LAK on r2SCAN geometries predicts that an O atom (bonded to 3 Ga; 3.56 Å from the defect) at an O vacancy holding two H (charge +2; as one H on metal and a hydroxyl; the missing O was bonded to 1 In and 2 Ga; nearest metals Ga at 1.8 Å, Ga at 1.9 Å, In at 2.5 Å, Ga at 3.2 Å and Ga at 3.6 Å) in amorphous oxide of In and Ga in the atomic ratio 1:5 (remark: such values missed their lab check; a learned potential made the glass) has a quadrupole coupling C_Q of ¹⁷O of 5.20 MHz. DD-PBE0 on HSE06 geometries predicts that a complex of an Y vacancy and N replacing O (VY–NO) in cubic Y2O3 (Ia-3) (q = -1, S = 1/2, 6-fold coordinated Y site with a mean O–Y distance of 2.28 Å, approximate C1 symmetry) (remark: this charge is never the stable one) has a net spin on all the N atoms of 0.73 electrons, a net spin on all the O atoms of 0.25 electrons and a net spin on all the Y atoms of 0.02 electrons. harmonic transition-state theory on r2SCAN+rVV10//rev-vdW-DF2 predicts that the reaction HCOOH* → HCOO* + H* on Mo(321) precovered with 1.2 PhEt per nm² (1.67 nm² cell, PhEt: ethylbenzene) (remark: the same calculation in rev-vdW-DF2 missed its lab check on clean surfaces' barriers) has a log10 of the forward rate constant in s⁻¹ (200 °C) of 8.4, a log10 of the forward rate constant in s⁻¹ (300 °C) of 9.2, a log10 of the forward rate constant in s⁻¹ (400 °C) of 9.7 and a log10 of the backward rate constant in s⁻¹ (300 °C, per site at unit coverages) of -4.3. DFT-PBEsol predicts that Re on Pt's site at the 1/2⟨110⟩ 60° dislocation in Pt (Fm-3m) (Burgers vector 1/2⟨110⟩, line along ⟨110⟩, glide plane (111), one defect per 8.3 Å of line) has a distance from Re to its nearest atom (at the core) of 2.67 Å, a Löwdin charge of Re (at the core) of 0.22 e, a distance of its best site from the core's centre of 5.3 Å and an excess Voronoi volume of its best site in the clean core of -1.1 %. DFT-HSE06 gives Sc replacing Si (ScSi) in 3C-SiC (F-43m) (3C polytype, charge 0, spin 1/2, about C3v symmetry, nucleus: Sc with 4 C at 2.10 to 2.17 Å, part of the defect, 2.17 Å from the atom with the most spin) a net spin on the atom (in its Voronoi cell) of 0.109 electrons, a net s spin on the atom (in its PAW sphere) of 0.004 electrons, a net p spin on the atom (in its PAW sphere) of 0.030 electrons and a net d spin on the atom (in its PAW sphere) of 0.107 electrons. binary-encounter-Bethe (BEB) theory on G0W0 levels//ωB97X-D3(BJ) gives gaseous Ti(OMe)3(SMe) (name: (methanethiolato)trimethoxotitanium) (remark: not checked against measurements) a peak total electron-impact ionization cross section of 26.0 Å² and an electron energy at the peak of the ionization cross section of 76 eV. HSE06 ΔSCF on r2SCAN geometries gives N on O's site next to W on Hf's site in HfZrO4 (Pc) (polar orthorhombic phase, Hf and Zr in alternate (001) planes, charge +3, on the O site with 2 Hf at 2.04 to 2.13 Å and 1 Zr at 2.17 Å, atom: N with 1 O at 1.47 Å, 1 W at 1.86 Å and 1 Zr at 2.31 Å, part of the defect) (remark: such values missed their lab check) a core-level N 1s binding-energy shift (relative to N on O's site at charge -1) of 4.20 eV. rev-vdW-DF2//r2SCAN+rVV10 gives the reaction O(surface) + 2 HF(g) → 2 F(surface) + H2O(g) on F-substituted rutile SnO2(110) (initially bare, 2.3 O/nm² replaced, 2 F per O) (1.29 nm² surface cell) (remark: not checked against measurements; sensitive to the slab's thickness) a mean reaction energy (from zero up to this coverage) of -1.75 eV and a mean reaction energy (from 1.6 per nm² up to this coverage) of -1.59 eV. BEEF-vdW on rev-vdW-DF2 geometries gives an ordered monolayer of the amine C18H39N (R-NH2 → RNH2*, R = octadecyl) on clean α-Al2O3(1-102) surface (molecular coverage 4.11 nm⁻², 1 per periodic cell) (remark: this kind of calculation missed its lab check; such changes were mostly too negative) a change in work function on coating (the step in the vacuum level, with no band bending) of -2.16 eV. HSE06-D3(BJ)//r2SCAN+rVV10 predicts that the reaction N-SiH2Cl* + N → N-SiHCl* + NH (hydrogen abstraction by a radical; following N-H* + SiH2Cl2 → N-SiH2Cl* + HCl; the grafted Si is bonded to one NH of the surface) on β-Si3N4(0001) functionalized with 6.0 NH2 and 6.0 NH per square nanometer (1.50 nm² supercell) has a lowest unoccupied level of the slab (after the step, with any gaseous product gone, relative to vacuum) of -2.50 eV. DFT-r2SCAN predicts that an O atom (bonded to 3 In and 1 Zn; 3.09 Å from the defect) at an O vacancy with one H 3.9 Å away (charge -1; as H on metal; the missing O was bonded to 2 In and 1 Zn; the metals nearest to the vacant site are Ga at 1.1 Å, Zn at 1.8 Å, Zn at 2.0 Å, In at 3.3 Å and Zn at 3.4 Å) in a-In–Ga–Zn–O with cation ratio In:Ga:Zn = 3:1:1 (remark: such values missed their lab check; a learned potential made the glass; it may ionize in a larger cell; metals trap two of the electrons, and in HSE06 such forms are almost never as stable as charge +1) has a quadrupole coupling C_Q of ¹⁷O of 3.21 MHz and a field-gradient asymmetry η of 0.32. TASK on r2SCAN geometries predicts that Mo-doped MgZnO2 (Pmc2₁) with 3.12% of the Mg sites replaced by Mo (6.6×10²⁰ cm⁻³) (ordered alloy, periodic array of neutral dopants, at the undoped r2SCAN lattice, site symmetry 1, no spin-orbit coupling) (remark: not checked against measurements; another form is close in energy, and other methods may prefer it; dopant states pin the Fermi level, so the carrier count is an estimate) has a mean energy of the second-lowest minority-spin Mo d level in the conduction band (above the valence band edge) of 6.78 eV, a bottom of the second-lowest minority-spin Mo d level in the conduction band (above the valence band edge) of 6.48 eV, a top of the second-lowest minority-spin Mo d level in the conduction band (above the valence band edge) of 7.31 eV, a filling of the second-lowest minority-spin Mo d level in the conduction band of 0.0 % and a share on Mo of the second-lowest minority-spin Mo d level in the conduction band of 41 %. CCSD(T)//ωB97X-D3(BJ) gives the protolytic elimination of HCl from WO2(CH3O)Cl + CH3OH to form WO2(CH3O)2 in the gas phase (remark: the same calculation in ωB97M-V missed its lab check on activation energies; its basis overbinds saddles with such heavy atoms, so the barrier is probably too low) an activation enthalpy at 298 K (from separated reactants, singlet path) of 15.3 kJ/mol. PBE0-D3(BJ)//ωB97X-D3(BJ) predicts that the reactant complex of the gas-phase protolysis SnCl4 + HN(CH3)2 → Sn(N(CH3)2)Cl3 + HCl (singlet) (remark: not checked against measurements) has an enthalpy at 298 K relative to the separated reactants of -80.0 kJ/mol. DFT-HSE06 predicts that an O atom (bonded to 2 Si at 1.62 to 1.71 Å with an angle of 167°; 3.8 Å from the defect's centre; 0.1 Å into the amorphous SiO2 from the interface) at a Si vacancy (charge -1; spin moment 1 μB; 3.4 Å into the Si0.75Ge0.25 from the interface) in a stack of SiO2-capped Si0.75Ge0.25(001) pseudomorphically strained to silicon (remark: one small model of the interface; the alloy is an ordered stand-in; atoms move off their sites; a bond of the stack has broken; the defect has rebonded away from its first site) has an intrinsic-atomic-orbital (IAO) charge of O (ground state) of -0.91 e. r2SCAN ΔSCF on r2SCAN+rVV10 geometries predicts that a Mo atom (bonded to 6 F, and to As of the surface) of intact adsorbed MoF6 on bare GaAs(110) (coverage 0.74 per nm²) (remark: not checked against measurements; functionals disagree widely; less sure for a transition metal in a compound) has an initial-state part of the Mo 3d5/2 shift (relative to Mo bonded to 6 F in gaseous MoF6) of -1.60 eV. DFT-r2SCAN gives an O atom (bonded to 2 In and 1 Ga; 2.53 Å from the defect) at an O vacancy with one H 2.6 Å away (charge -1; as H on metal; the missing O was bonded to 3 In and 1 Ga; the metals nearest to the vacant site are In at 1.7 Å, Ga at 2.2 Å, In at 2.2 Å, Ga at 2.5 Å and Ga at 3.5 Å) in amorphous oxide of In and Ga in the atomic ratio 2:1 (remark: not checked against measurements; a learned potential made the glass; metals trap two of the electrons, and in HSE06 such forms are almost never as stable as charge +1; without the cell's charged background, about 0.2 eV higher per unit of positive charge; with the core hole its sign may differ) an initial-state O 1s binding-energy shift (relative to its element's mean in the defect-free film) of 0.04 eV and an initial-state O 1s binding-energy shift (relative to the same atom without the defect) of 0.62 eV. PBEsol ΔSCF on r2SCAN geometries predicts that an O atom (bonded to 4 Hf at 2.15 to 2.33 Å; 2.4 Å from the defect's centre; 4.1 Å into the monoclinic HfO2(010) from the electrode's outer plane) at H on O's site (1.8 Å into the monoclinic HfO2(010) from the electrode's outer plane) in a stack of Mo(110)/m-HfO2(010)/Mo(110) stack with 5.6 extra O atoms per nm² (remark: atoms' shifts narrowly missed their lab check; one small model of the interface; the shift's zero is unsure by a few tenths of an eV) has a core-level O 1s binding-energy shift (relative to the mean line 3 to 5.5 Å from the metal in the monoclinic HfO2(010) without the defect) of 0.26 eV, an initial-state part of the O 1s shift (relative to the mean line 3 to 5.5 Å from the metal in the monoclinic HfO2(010) without the defect) of 0.35 eV and a final-state (screening) part of the O 1s shift (relative to the mean line 3 to 5.5 Å from the metal in the monoclinic HfO2(010) without the defect) of -0.09 eV. LAK on r2SCAN geometries predicts that a Zn atom (bonded to 3 O; to 4 O without the defect; 2.47 Å from the defect) at an O vacancy (charge +2; the missing O was bonded to 1 In and 3 Zn; nearest metals Zn at 1.8 Å, In at 2.5 Å, Zn at 2.5 Å, Zn at 2.6 Å and In at 3.3 Å) in amorphous oxide of In and Zn in the atomic ratio 1:2 (remark: such values missed their lab check; a learned potential made the glass; includes a lasting rearrangement of the glass) has a quadrupole coupling C_Q of ⁶⁷Zn of 52.3 MHz. PBEsol on HSE06 geometries predicts that Sc replacing Si (ScSi) in sinoite (Si2N2O) (charge 0, spin 1/2, about C1 symmetry, nucleus: O with 2 Si at 1.62 to 1.64 Å, 2.7 Å from the atom with the most spin) has an isotropic ¹⁷O hyperfine coupling a of -2.56 MHz, an axial ¹⁷O hyperfine coupling b (A∥ = a + 2b) of -5.39 MHz, a quadrupole coupling eQVzz/h of ¹⁷O of -5.08 MHz and a net spin on the atom (in its Voronoi cell) of 0.032 electrons. r2SCAN+rVV10 gives the etch step *In + *OH + HBr(g) → *In-Br + H2O(g) (HBr turning OH into H2O) on hydroxylated bixbyite In2O3(111), with 3.4 bridging OH per nm² (1.78 nm² cell) (remark: not checked against measurements) a reaction energy (from the separated reactants to the separated products) of -0.81 eV, a reaction energy (from the separated reactants to the separated products, at the best site found) of -1.27 eV and a reaction energy (from the separated reactants to the adsorbed products, before desorption) of -1.86 eV. harmonic transition-state theory on optB88-vdW//rev-vdW-DF2 predicts that the reaction Ni(EtCp)2* → Ni(EtCp)* + (EtCp)* on Ni/Si-terminated NiSi(111) precovered with 1.3 (EtCp) per nm² (1.54 nm² cell) (remark: the same calculation in rev-vdW-DF2 missed its lab check on clean surfaces' barriers; DFT didn't follow the whole path) has a log10 of the forward rate constant in s⁻¹ (200 °C) of -0.7, a log10 of the forward rate constant in s⁻¹ (300 °C) of 1.7, a log10 of the forward rate constant in s⁻¹ (400 °C) of 3.3 and a log10 of the backward rate constant in s⁻¹ (300 °C, per site at unit coverages) of -18.5. G0W0@ωB97X-D3(BJ)//ωB97X-D3(BJ) gives gaseous Mo(acac) (name: (acetylacetonato)molybdenum) (remark: not checked against measurements; a ground state's spin is unsure) a binding energy of occupied level 7 (counted from the highest, with levels of like energy grouped) of 10.5 eV, a binding energy of occupied level 8 (counted from the highest, with levels of like energy grouped) of 11.2 eV, a binding energy of occupied level 9 (counted from the highest, with levels of like energy grouped) of 11.6 eV, a binding energy of occupied level 10 (counted from the highest, with levels of like energy grouped) of 12.7 eV, a binding energy of occupied level 11 (counted from the highest, with levels of like energy grouped) of 13.3 eV and a binding energy of occupied level 12 (counted from the highest, with levels of like energy grouped) of 13.8 eV. r2SCAN+rVV10 gives a single Al atom adsorbed on Ta(100) an energy change on exchange with a surface atom of 1.223 eV. DFT-PBEsol predicts that a 5-atom Rh cluster on α-cristobalite SiO2(101) with 4.9 NH2 per nm² (lowest form found, unreacted with the surface) (remark: the same calculation in r2SCAN+rVV10 missed its lab check; may include a change of the surface itself; rests on an intact structure that is metastable against reacting with the surface; the surface is metastable, as it has a lower form) has an energy to detach one atom as an isolated adatom of 1.82 eV. DFT-r2SCAN predicts that Cr impurity at the (11-23) symmetric tilt boundary with [1-100] tilt axis in hexagonal close-packed Ru (most energetically favourable site, 1 impurity atom per 0.83 nm²) has a shortest Cr-Ru distance from the solute of 2.65 Å, a Bader charge of the Cr solute of 0.88 e, a Hirshfeld magnetic moment of the Cr solute of 2.82 μB and a Voronoi volume of the Cr solute of 15.5 Å³. DFT-HSE06 predicts that Rh replacing Hf (RhHf) in monoclinic HfO2 (P21/c) (charge -2, spin 1/2, about C1 symmetry, nucleus: O with 3 Hf at 2.07 to 2.12 Å, 2.81 Å from the atom with the most spin) has a principal ¹⁷O hyperfine value (smallest in size) of -2.33 MHz, a principal ¹⁷O hyperfine value (middle in size) of -2.42 MHz, a principal ¹⁷O hyperfine value (largest in size) of -5.61 MHz and a core-polarization part of the isotropic ¹⁷O hyperfine coupling of 0.49 MHz. optB88-vdW//rev-vdW-DF2 gives (CH3)2NNH2* on hfac-precovered Rh(111) (1.3 hfac/nm²) (1.57 nm² cell, hfac: hexafluoroacetylacetonate) (remark: the same calculation in rev-vdW-DF2 missed its lab check on clean surfaces) an adsorption energy (negative if bound) of -2.30 eV. r2SCAN on r2SCAN+rVV10 geometries predicts that a C atom (in C8H25HfN4; bonded to 3 H and N; one of 8 alike) of reacted Hf(NMe2)4 (turned into C8H25HfN4 (with H from the slab, on F)) on GaN(10-10), with one F on each top Ga and one H on each top N (adsorption density 1.01 nm⁻²) (remark: other products may be lower) has a Bader charge of C (ground state) of 0.35 e, a Bader charge of C (with the core hole, counting its charge) of -0.75 e, an adsorbate's gain of Bader electrons with the core hole (which overstates the charge transfer) of 0.09 and a range of the initial-state C 1s shifts over the like atoms (highest less lowest) of 0.76 eV. RPBE + defect scattering theory gives the rearranged configuration of N initially on the Al site in Al4Ca (I4/mmm) (initial position: Al(4d)) (remark: not checked against measurements; a host atom left its site as it relaxed) a residual resistivity in the dilute limit (averaged over directions) of 41.4 μΩ cm per at.%. G0W0@ωB97X-D3(BJ)//ωB97X-D3(BJ) gives gaseous Hf(NMe2)3(SMe) (name: tris(dimethylamido)(methanethiolato)hafnium) (remark: not checked against measurements) a binding energy of occupied level 1 (counted from the highest, with levels of like energy grouped) of 8.1 eV, a binding energy of occupied level 2 (counted from the highest, with levels of like energy grouped) of 8.4 eV, a binding energy of occupied level 3 (counted from the highest, with levels of like energy grouped) of 8.7 eV, a binding energy of occupied level 4 (counted from the highest, with levels of like energy grouped) of 9.3 eV, a binding energy of occupied level 5 (counted from the highest, with levels of like energy grouped) of 11.2 eV and a binding energy of occupied level 6 (counted from the highest, with levels of like energy grouped) of 12.0 eV. r2SCAN+rVV10 predicts that the reaction SiH3Cl(g) → SiH2Cl* + H* (dissociative adsorption) at the two atoms of the upper terrace's last dimer (bare Si and bare Si) on otherwise H-covered Si(001)-2×1 with rebonded SB steps (4.73 nm² cell) has a zero-point correction to the activation barrier (from the adsorbed state) of -0.01 eV, a zero-point correction to the transition-state energy (relative to the separated reactants) of 0.00 eV, a zero-point correction to the adsorption energy before reaction of 0.01 eV and a zero-point correction to the reaction energy (from the separated reactants to the product) of 0.03 eV.